Computed values

transition-state theory on r²SCAN+rVV10 gives an isolated H adatom on W(110) (remark: this method missed its lab check on barriers) a Γ_hop per path in the easiest direction at 25 °C of 2.6e+11 s⁻¹ and a Γ_hop per path in the easiest direction at 100 °C of 5.8e+11 s⁻¹.